Calculated properties

Q: What does HSE06 give for MgPd$_{5}$P (space group P4/mmm, no. 123) (r2SCAN-optimized geometry)?
A: The ballistic conductance per unit area across the (001) plane is 0.427 ×10¹⁵ S/m², the ballistic conductance per unit area across the (100) plane is 0.332 ×10¹⁵ S/m², the ballistic conductance per unit area across the (110) plane is 0.351 ×10¹⁵ S/m², the ballistic conductance per unit area across the (101) plane is 0.392 ×10¹⁵ S/m² and the ballistic conductance per unit area across the (111) plane is 0.390 ×10¹⁵ S/m².

Task: estimate the rev-vdW-DF2 result for the band of the skeletal bend at C bonded to C and two O (mixed with the skeletal bend at C bonded to C and three F; the lower in wavenumber of 2 such; one mode per cell) at the reacting site after the step OH* + CF3COOH → O2CCF3* + H2O on hydroxylated monoclinic HfO2(-111), with 2.3 terminal OH and 2.3 bridging OH per nm² (1.3 nm² cell) (remark: such values missed their lab check in r2SCAN+rVV10; the product may have lower forms).
Answer: harmonic frequency ω 769 cm⁻¹

Task: estimate the DD-PBE0 result for an O vacancy in amorphous InGaZnO4 (168-atom sample no. 2) (remark: a learned potential made the glass; not checked against measurements).
Answer: migration energy for long-range transport measured from the global-minimum site, charge state +2 1.25 eV

Q: What does ωB97M-V/SMD//B3LYP-D4 with no outer waters give for the aqueous conversion of [Sc(C4H4O6)(H2O)4]⁺ (pentagonal bipyramidal, singlet, ligand bound by 1 alcohol OH and 2 carboxyl O, protonated at alcohol O and coordinated alcohol O) to [Sc(C4H4O6)(H2O)3]⁺ (octahedral, singlet, ligand bound by 1 alcohol OH and 2 carboxyl O, protonated at alcohol O and coordinated alcohol O) (balanced by liquid water; ligand, in any protonation state: L-tartrate) (remark: not checked against measurements)?
A: The standard Gibbs free energy change at 25 °C is 13.9 kJ/mol.

Q: What does scalar-relativistic MP2 give for a pair of neutral Br and Pd atoms in vacuum (CM-frame energies, classical scattering off the repulsive wall of the lowest electronic state found) (remark: not checked against measurements)?
A: The elastic momentum-transfer cross section Q$_{m}$ at 100 eV is 4.49 Å², the elastic momentum-transfer cross section Q$_{m}$ at 300 eV is 2.95 Å² and the elastic momentum-transfer cross section Q$_{m}$ at 1000 eV is 1.65 Å².

Q: What does r2SCAN give for Si dangling bond back-bonded to two N and one O near the Si$_{2}$N$_{2}$O/Si(001) interface (3.5 Å into the amorphous Si2N2O from interface 1, total charge 0, reaction: Si-H + HF → Si-F + H2) (remark: one path at one site in one model; not checked against measurements)?
A: The activation energy of the forward reaction is 1.42 eV.

Q: What does HSE06 give for an O vacancy near the interface of orthorhombic Hf$_{0.5}$Zr$_{0.5}$O$_{2}$(100) on amorphous SiO$_{2}$ (4.5 Å into the orthorhombic Hf0.5Zr0.5O2 from interface 1, at a site bonded to 2 Hf + 1 Zr, Fermi level at the VBM of orthorhombic Hf0.5Zr0.5O2, against O2 molecules) (remark: one site in one model; not checked against measurements)?
A: The E^f (q = +2) is -1.74 eV, the E^f (q = +1) is 2.26 eV and the E^f (q = 0) is 6.45 eV.

Task: estimate the r2SCAN result for an O atom (bonded to 1 In and 3 Zn; 2.78 Å from the defect) at interstitial H (charge -1; as H on metal; nearest metals Zn at 1.7 Å, Zn at 1.7 Å, Zn at 2.7 Å, In at 2.9 Å and Zn at 3.0 Å) in amorphous In-Ga-Zn oxide (In:Ga:Zn = 1:1:2) (remark: not checked against measurements; a learned potential made the glass; usually not the lowest form at this charge; without the cell's charged background, about 0.2 eV higher per unit of positive charge; with the core hole its sign may differ).
Answer: initial-state oxygen 1s core-electron binding energy minus its mean value in the film without defects -0.28 eV and initial-state oxygen 1s core-electron binding energy minus that of the same atom without the defect -0.16 eV

Task: estimate the scalar-relativistic PBE0 result for an isolated pair of neutral Lu and Ir atoms (lowest electronic state found, relative to the separate atoms) (remark: not checked against measurements; lacks spin-orbit coupling, which matters here).
Answer: interaction energy at a separation of 1.8 Å -1.136 eV and interaction energy at a separation of 2 Å -4.085 eV

Task: estimate the RPBE//rev-vdW-DF2 result for the surface reaction Al(CH$_{3}$)BrCl_ads → AlBrCl_ads + CH$_{3}$_ads on Al$_{3}$Ti(110), Al termination.
Answer: reaction barrier measured from the adsorbed reactant 0.37 eV and energy of the activated complex relative to the reactant in the gas phase -0.59 eV

Q: What does a mean-field microkinetic model on r2SCAN+rVV10//rev-vdW-DF2 (worse than guessing on published processes) give for thermal ALD of IrAl on Al/Ir-terminated IrAl(110) from Ir(acac)3, then Al(N(CH3)2)3, then H2 (doses: 10 Pa for 2 s then 100 Pa for 10 s then 100 Pa for 10 s, with 5 s purges, acac: acetylacetonate) (remark: this model missed its lab check; the model has no sink for the precursor's carbon, so any that stays limits growth; the cycles deposit an excess of the co-reactant's metal; not yet steady)?
A: The net growth per cycle of aluminum at a deposition temperature of 400 °C is 1.5 atoms/nm² and the net growth per cycle of iridium at a deposition temperature of 400 °C is 0.062 atoms/nm².

Q: What does ωB97X-D3(BJ) give for the gas-phase reaction Hf(CH3O)(MeCp)2(CH3) + HOSiH2OSiH2OH → Hf(OSiH2OSiH2OH)(CH3O)(MeCp)(CH3) + MeCpH (second reactant: a molecular model of a pair of neighbouring silanols; surface modeled: silica; MeCpH: 1-methylcyclopentadiene)?
A: The interatomic distance R(H-C) of the newly created bond in the second product is 1.11 Å and the Mayer bond order (MBO) of the newly formed H–C bond in the second product is 0.92.

Q: What does PBEsol on r2SCAN+rVV10 geometries give for a free-standing (11-20) film of 16 cation layers cut from wurtzite (P63mc) GaN (bare) (remark: not checked against measurements)?
A: The E$_{surf}$ (mean of both faces) is 1.86 J/m2, the E − E$_{bulk}$(wurtzite, P63mc) is 208.0 meV per cation and the absolute electrostatic potential energy difference between the vacuum regions on either side of the slab is 0.00 eV.

Q: What does LDA give for a parallel bilayer of ZrSe2 sliding from AbC AbC to AbC BcA stacking (sites lettered from the bottom, anions in capitals) (remark: not checked against measurements; rough, as the gap is nearly or fully closed)?
A: The sliding barrier (out of AbC AbC stacking) is 57.19 meV per unit cell, the sliding barrier per area (out of AbC AbC stacking) is 4.800 meV/Å², the sliding barrier (out of AbC BcA stacking) is 0.35 meV per unit cell and the peak interlayer shear stress (out of AbC AbC stacking) is 751 MPa.

Q: What does r2SCAN+rVV10 give for AlMe2Cl adsorbed on fluorinated bixbyite Y2O3(111), with 3.1 bridging F per nm² (molecularly adsorbed at 0.52 per nm²)?
A: The adsorbate charge state from Bader charge analysis (net charge, electron gain negative) is 0.02 e and the vacuum level shift upon adsorption is 0.38 eV.

Task: estimate the r2SCAN result for a Zn atom (bonded to 4 O; 3.70 Å from the defect) at interstitial H (charge -1; as a hydroxyl; nearest metals Ga at 2.3 Å, In at 2.4 Å, Zn at 2.7 Å, In at 2.7 Å and Zn at 2.8 Å) in amorphous InGaZnO_x (In/Ga/Zn molar ratio 2/1/2) (remark: not checked against measurements; a learned potential made the glass; it may ionize in a larger cell; metals trap two of the electrons, and in HSE06 such forms are almost never as stable as charge +1; without the cell's charged background, about 0.2 eV higher per unit of positive charge; with the core hole its sign may differ).
Answer: initial-state zinc 1s core-electron binding energy minus its mean value in the film without defects 0.18 eV and initial-state zinc 1s core-electron binding energy minus that of the same atom without the defect 0.08 eV

Task: estimate the LAK + Landauer transport result for substitutional Cl on Ti sites at the (011) twin boundary in C54 TiSi$_{2}$ (3.53 at./nm² of solute, a < b < c) (remark: the same calculation in r2SCAN missed its lab check on pure metals' clean boundaries; may not be converged).
Answer: additional specific resistance due to the solute 1.04 fΩ m², resistance-area product 1.85 fΩ m², average reflection probability R 53.3 % and Landauer conductance divided by cross-sectional area 0.2874 ×10¹⁵ S/m²

Task: estimate the r2SCAN+rVV10 result for the reaction H2(g) + Cl* → H* + HCl(g) (exchange with a surface group; the two bonds swap partners) at a surface Ge atom next to Ge on (2×1) phase of Cl-covered Si(001) (cell cross-section 2.36 nm² parallel to the surface) (remark: not checked against measurements).
Answer: adsorption energy of the reactant before it reacts (negative values mean binding) -0.03 eV, overall reaction energy, from separated reactants to separated products 0.53 eV, energy of the adsorbed products relative to the separated reactants, before desorption 0.33 eV and desorption energy E$_{des}$ (gaseous product) 0.20 eV

Q: What does one-shot HSE06 on r2SCAN+rVV10 orbitals and geometries give for a freestanding ZrO$_{2}$ membrane with (011) faces and 8 cation layers, derived from the monoclinic P21/c polymorph (exchange of one O for 2 F on both faces, 3 per face per 38 Å² cell) (remark: not checked against measurements)?
A: The E$_{surf}$ (mean of both faces, relative to the crystal and free HF and H2O at 0 K) is -0.77 J/m2, the E$_{form}$ referenced to monoclinic P21/c bulk and free molecular HF and H$_{2}$O at 0 K is -228.7 meV per cation, the ΔE per O → 2 F exchange vs. the bare slab (HF in, H$_{2}$O out, negative if favorable) is -1.783 eV and the Δ(E$_{vac}$ − E$_{VBM}$) relative to the bare film (bulk VBM, mean of the two faces) is 3.35 eV.

Task: estimate the RPBE//rev-vdW-DF2 result for the reaction C2H6* → C2H5* + H* on Ir(211) (remark: the reactant is unbound in this method, so this means little).
Answer: reaction barrier measured from the adsorbed reactant 0.33 eV

Q: What does r2SCAN give for a Ga atom (bonded to 5 O; 3.30 Å from the defect) at interstitial H (charge -1; as a hydroxyl; nearest metals Zn at 2.5 Å, Ga at 2.6 Å, In at 2.8 Å, In at 2.9 Å and In at 3.0 Å) in amorphous InGaZnO_x (In/Ga/Zn molar ratio 2/3/1) (remark: not checked against measurements; a learned potential made the glass; metals trap two of the electrons, and in HSE06 such forms are almost never as stable as charge +1; includes a lasting rearrangement of the glass; without the cell's charged background, about 0.2 eV higher per unit of positive charge; with the core hole its sign may differ)?
A: The initial-state gallium 1s core-electron binding energy minus its mean value in the film without defects is 0.28 eV and the initial-state gallium 1s core-electron binding energy minus that of the same atom without the defect is 0.04 eV.

Task: estimate the optB88-vdW//rev-vdW-DF2 result for the reaction MoH2Cp2* → MoH2(Cp)* + (Cp)* on Mo(110) precovered with 4.6 H per nm² (1.75 nm² cell) (remark: the same calculation in rev-vdW-DF2 missed its lab check on clean surfaces' barriers).
Answer: reaction barrier measured from the adsorbed reactant 0.23 eV and energy of the activated complex relative to the reactant in the gas phase -4.07 eV

Q: What does r2SCAN give for Ti on Si's site in diamond cubic Si (space group Fd-3m) (neutral)?
A: The distance of the titanium atom from its nominal lattice position is 0.00 Å.

Q: What does PBEsol on rescaled r2SCAN geometries (VASP) give for the Cu interstitial at the (4,4) quadruple Shockley stacking fault on the (0001) plane of SiC (space group P6$_{3}$mc, no. 186) (4H crystal, Zhdanov numbers ordered toward the Si face, Q = +1, vs. the same defect at its minimum-energy bulk position on the energetically favored side of the polar fault) (remark: not checked against measurements; uncertain by about 0.01 eV from the potential step across the fault)?
A: The site energy at 2.2 Å from the fault center toward the anion face, next to 4 C is 0.102 eV and the site energy at 4.7 Å from the fault center toward the anion face, next to 4 C is 0.046 eV.

Task: estimate the r2SCAN+rVV10 result for a Hf atom (bonded to O and 11 C) of gaseous methoxo(methyl)bis(methylcyclopentadienyl)hafnium (Hf(MeCp)2Me(OMe)) (free molecule).
Answer: internuclear distance of the hafnium-oxygen bond 1.93 Å, min. Hf-C bond distance 2.26 Å and maximum Hf–C bond length 2.55 Å

Task: estimate the LAK on r2SCAN geometries result for an In atom (bonded to 5 O and 1 H; to 6 O without the defect; 1.97 Å from the defect) at an O vacancy holding two H (charge 0; as two H on metals; the missing O was bonded to 1 In and 2 Ga; nearest metals Ga at 1.8 Å, In at 2.1 Å, Ga at 2.9 Å, Ga at 3.0 Å and Ga at 3.3 Å) in non-crystalline In-Ga oxide of metal composition In:Ga = 1:1 (remark: such values missed their lab check, which had only other elements; a learned potential made the glass; includes a lasting rearrangement of the glass; the sign means little, as η is near 1).
Answer: C_Q (e²qQ/h) of ¹¹⁵In -205 MHz

Q: What does rev-vdW-DF2 give for the reaction Rh(CH3C(CH2)CH3)(PF3)2* → Rh(PF3)2* + CH3C(CH2)CH3* on Al/Rh-terminated RhAl(110) (remark: this method puts whole depositions too far uphill; a bond is so stretched that an adsorbate may be little more than its pieces)?
A: The reaction energy with each species adsorbed separately is -0.54 eV.

Q: What does ωB97M-V//ωB97X-D3(BJ) give for gaseous ReOCl⁻ (anion of: chlorooxorhenium)?
A: The ground-state 2S + 1 value is 2.

Task: estimate the transition-state theory on optB88-vdW//r2SCAN+rVV10 result for the reaction Ru(tmm)(CO)3 → Ru(tmm)(CO)2* + CO* (Ru(tmm)(CO)3 = tricarbonyl(trimethylenemethane)ruthenium) at a full inhibitor layer of 1,3-dimethylimidazol-2-ylidene (bound by IMe → C5H7N2* + ½ H2; 3.4 per nm²) on bare Cu(111) slab (lateral cell area 1.48 nm², under 10 Pa of gas) (remark: not checked against measurements; an unconfirmed saddle; with estimated vibrations).
Answer: Arrhenius E$_{a}$ of the reaction from the adsorbed state at 250 °C 1.57 eV, log10 k$_{fwd}$ (k$_{fwd}$ in s⁻¹, adsorbed reactant) at 250 °C -2.1, decadic logarithm of the reverse reaction rate constant, k in s⁻¹, at 250 °C 0.6 and log10 γ (γ = reaction probability per collision) at 250 °C -15.6

Task: estimate the r2SCAN result for one added water molecule (whole or as two hydroxyls) in amorphous In-Ga-Zn oxide (In:Ga:Zn = 2:1:3) (at a site beside a void where it rests at charge 0 as two hydroxyls, with O bonded to Ga at 2.02 Å, In at 2.12 Å, and O bonded to Ga at 1.89 Å, Zn at 2.06 Å, In at 2.43 Å) (remark: a learned potential made the glass; not checked against measurements, and a related check on crystals missed; one site in one model).
Answer: energy of two hydroxyls relative to the intact molecule -0.44 eV

Task: estimate the r2SCAN+rVV10 result for one Ar atom in organosilicate glass (SiCOH) with CH2 as a quarter of its bridges (modelled as Si32C16O48H32) (at one cell's lowest site, centred 3.32 Å from the nearest atom of the undisturbed glass, closest contact Ar to H 3.33 Å) (remark: not checked against measurements; the glass is a bond-switching model).
Answer: incorporation energy relative to the isolated gas species (negative if bound) -0.22 eV and vibrational zero-point contribution to the solution energy E$_{sol}$ 0.00 eV

Q: What does r2SCAN give for slip by 1/6[11-2] on (111) in CdTe (space group F-43m) (in the glide set, with 2×10²⁰ free electrons per cm³) (remark: not checked against measurements)?
A: The unstable stacking energy, atoms relaxed only perpendicular to the fault plane is 502 mJ/m², the fractional slip displacement at the energy maximum, relaxed only along the plane normal is 0.5, the theoretical shear strength from the maximum slope of the γ-surface slip path, with relaxation only perpendicular to the slip plane is 6.31 GPa and the generalized stacking fault energy (GSFE) at the end of the slip path, relaxed only normal to the fault plane is 11.1 mJ/m².